{"compound": "scheelite-type LuAsO₄", "method": "r2SCAN meta-GGA", "electronic dielectric permittivity εel (r2SCAN meta-GGA)": 3.79}
{"compound": "Ta₂O₃F₄", "space_group": "P4/m, no. 83", "method": "r2SCAN meta-GGA", "electronic dielectric permittivity εel (r2SCAN meta-GGA)": 2.92}